Simulation summary

r²SCAN run on barium ruthenium iridium germanide (BaRuIrGe2) in I-4m2 finished: imaginary part of the interband dielectric function at 0.5 eV = 12, imaginary part of the interband dielectric function at 0.75 eV = 8.2, imaginary part of the interband dielectric function at 1 eV = 11, imaginary part of the interband dielectric function at 1.25 eV = 17, imaginary part of the interband dielectric function at 1.5 eV = 21, imaginary part of the interband dielectric function at 2 eV = 13
r²SCAN run on intermetallic EuHfRh2 in P4/mmm finished: imaginary part of the interband dielectric function at 3 eV = 9.6, imaginary part of the interband dielectric function at 5 eV = 11
r²SCAN run on ordered Hf0.5Zr0.5Ag3 in Pmm2 finished: imaginary part of the interband dielectric function at 0.5 eV = 48, imaginary part of the interband dielectric function at 0.75 eV = 36, imaginary part of the interband dielectric function at 1 eV = 30, imaginary part of the interband dielectric function at 1.25 eV = 22, imaginary part of the interband dielectric function at 1.5 eV = 20, imaginary part of the interband dielectric function at 2 eV = 18
r²SCAN run on CuMnCr4S8 in F-43m finished: imaginary part of the interband dielectric function at 3 eV = 8.9, imaginary part of the interband dielectric function at 5 eV = 6.6